Formula, Symmetry, Method, Calculated bandgap [eV], measured
SrNi4P12, Im-3, DFT (r2SCAN), 0.0, -
W2ReO8F, C2/m, DFT (PBEsol), 0.0, -
Ca2AgCuO4, Cmce, hybrid DFT (HSE06), 0.9, -
K4Tl8La4SeS11, Pm, DD-RSH-CAM with spin-orbit coupling, 2.5, -
2H-ZnSe, -, hybrid DFT (HSE06), 2.5, "band gap = 2.8 eV (wurtzite, 0 K, direct)"
Ag2MgSiS4, I-4, HSE06+D3, 3.1, -
MgB2N2, R-3m, GW (G0W0@r²SCAN), 3.7, -
HgCd(CO3)2, R-3, hybrid DFT (HSE06), 3.4, -